Simulation summary

Within DFT (r2SCAN), interstitial O near the Al2O3/Ga-terminated GaAs(001) interface (8.1 Å into the GaAs from interface 2, the lower cation-terminated (001) face of GaAs against Al2O3, bonded to 1 As + 1 Ga at charge 0, bonded to 4 Ga at charge -2) (remark: one site in one model; shallow levels aren't counted) is found to have a stable charge across the gap of GaAs of 0.00 e.
Within transition-state theory on r2SCAN+rVV10, the reaction O-Zr(C5H5)(NMe2)2* + H2O → O-Zr(C5H5)(NMe2)(OH)* + HNMe2 (co-reactant's ligand exchange; following O-H* + ZrCp(NMe2)3 → O-Zr(C5H5)(NMe2)2* + HNMe2; the grafted Zr is bonded to one O and one OH of the surface) on non-crystalline HfO2 bearing 6.7 surface OH groups per nm² (1.19 nm² cell) (remark: this method missed its lab check on barriers; one patch of a glass that a learned potential made) is found to have a log10 of the rate of crossing the barrier in s⁻¹ (from the gas at 1 Torr, per free site, 300 °C) of 4.5, a log10 of the rate of crossing the barrier in s⁻¹ (from the gas at 1 Torr, per free site, 400 °C) of 4.1, a log10 of the rate constant of crossing the barrier in s⁻¹ (from the adsorbed state, 100 °C) of 5.0, a log10 of the rate constant of crossing the barrier in s⁻¹ (from the adsorbed state, 200 °C) of 6.4, a log10 of the rate constant of crossing the barrier in s⁻¹ (from the adsorbed state, 300 °C) of 7.3 and a log10 of the rate constant of crossing the barrier in s⁻¹ (from the adsorbed state, 400 °C) of 8.0.
Within rev-vdW-DF2, CCCHCO* → CHCC* + CO* on Rh(100) (remark: not checked against measurements) is found to have a reaction energy (each species adsorbed separately) of -0.37 eV.
Within harmonic transition-state theory on RPBE//rev-vdW-DF2, the reaction Ti(CH3)2Cp2* → Ti(CH3)2(Cp)* + (Cp)* on Si-terminated C54-TiSi2(111) precovered with 7.7 CH3 per nm² (1.82 nm² cell) (remark: the surface itself rearranges; only an estimate, as no saddle converged; may be too fast, as any rise to the separated fragments isn't counted; the reactant is unbound in this method, so this means little) is found to have a log10 of the forward rate constant in s⁻¹ (200 °C) of -15.7, a log10 of the forward rate constant in s⁻¹ (300 °C) of -10.2 and a log10 of the forward rate constant in s⁻¹ (400 °C) of -6.4.
Within transition-state theory with Eckart tunneling on PBE0-D3(BJ)//ωB97X-D3(BJ), the protonolysis reaction SiBr4(g) + CH3CH2OH(g) → SiBr3OCH2CH3(g) + HBr(g) (remark: the same calculation in ωB97M-V missed its lab check on rates; part of the path wasn't followed, so the barrier may be higher) is found to have a log10 of the rate constant in cm³ molecule⁻¹ s⁻¹ (100 °C, high-pressure limit) of -22.0, a log10 of the rate constant in cm³ molecule⁻¹ s⁻¹ (200 °C, high-pressure limit) of -20.5, a log10 of the rate constant in cm³ molecule⁻¹ s⁻¹ (300 °C, high-pressure limit) of -19.5 and a log10 of the rate constant in cm³ molecule⁻¹ s⁻¹ (400 °C, high-pressure limit) of -18.8.
Within optB88-vdW on rev-vdW-DF2 geometries, an ordered monolayer of the carboxylic acid C12H25NO2 (R-COOH → RCOO* + ½ H2, R = 11-aminoundecyl) on clean W(110) (3.54 molecules per nm², 1 per cell) (remark: this kind of calculation missed its lab check; such changes were mostly too negative; noisy by about 0.05 eV; a carboxylate has bent over, and binds through its carbon too) is found to have a change in work function on coating of -1.94 eV.
Within r2SCAN molecular dynamics, the Si knock-on in Si2N2O (sinoite structure, axes c < b < a, bonded to 3 N and 1 O, 200-atom cell at 0 K, kicked about 3° off [-100], 15° from pointing at a bonded neighbour, on a line that passes 0.2 Å from the Si atom 3.1 Å ahead, one trajectory after a recoil of 27.1 eV) is found to have a number of vacant N sites left of 0.00, a number of vacant O sites left of 1, a number of vacant Si sites left of 0.00, a number of atoms left out of place (interstitial, shifted or on another element's site) of 1, a number of atoms that took a like atom's site of 0.00 and a final distance of the struck atom from its site of 0.5 Å.
The reaction Si2H6(g) → SiH3* + SiH3* (dissociative adsorption) at two atoms of one trimer (bare As and bare As) on clean GaAs (111)B substrate with the (2×2) surface structure (1.66 nm² cell) was studied in r2SCAN+rVV10 (remark: not checked against measurements), where its adsorption energy before reaction (negative if bound) equals -0.39 eV and its reaction energy (from the separated reactants to the product) equals -0.39 eV.
Within transition-state theory with Eckart tunneling on r2SCAN-D4//ωB97X-D3(BJ), the gas-phase ligand exchange Rh(Me-amd)(CO)2 + AlCl3 → RhCl(CO)2 + Al(Me-amd)Cl2 (Me-amd: N,N'-dimethylacetamidinate) (remark: not checked against measurements; in ωB97M-V at 300 °C it's limited by collisions, so only an upper bound; overstated, as the saddle lies below the reactants; the pair may be trapped as a complex) is found to have a log10 of the rate constant in cm³ molecule⁻¹ s⁻¹ (100 °C, high-pressure limit) of -9.6, a log10 of the rate constant in cm³ molecule⁻¹ s⁻¹ (200 °C, high-pressure limit) of -9.6, a log10 of the rate constant in cm³ molecule⁻¹ s⁻¹ (300 °C, high-pressure limit) of -9.5 and a log10 of the rate constant in cm³ molecule⁻¹ s⁻¹ (400 °C, high-pressure limit) of -9.6.
Within RPBE-D3//r2SCAN+rVV10, RuCp2 adsorbed on Si(111), with one F on each top Si atom (coverage 0.87 per nm², intact) (remark: not checked against measurements; the gap nearly closes, so it's sensitive to the cell and method; an idealized termination) is found to have an adsorption energy (negative if bound) of -0.40 eV.
fluorinated anatase TiO2(001) (4.7 nm⁻² terminal F) after O→F exchange of 2.3 O nm⁻², 2 F per O (1.28 nm² cell) was studied in r2SCAN+rVV10 (remark: a rebuilt layer, which a real surface needn't reach; from a provisional projection), where its mean ICOHP of the intact back bonds to O before the modification (surface Ti bonded to 1 F of the added atoms) equals -4.28 eV and its mean ICOHP of the intact back bonds to O after the modification (surface Ti bonded to 1 F of the added atoms) equals -4.28 eV.
Within r2SCAN+rVV10, the etch step (*Ge)(*GeH)2GeBr + HF(g) → (*Ge)(*GeH)GeBrF + *GeH2 (HF breaking the Ge-Ge chain bond) on Ge(110), with one H on each top Ge atom (1.36 nm² cell) is found to have a zero-point correction to the activation barrier (from the adsorbed state) of -0.15 eV, a zero-point correction to the transition-state energy (relative to the separated reactants) of -0.09 eV, a zero-point correction to the adsorption energy before reaction of 0.05 eV and a zero-point correction to the reaction energy (from the separated reactants to the product) of 0.01 eV.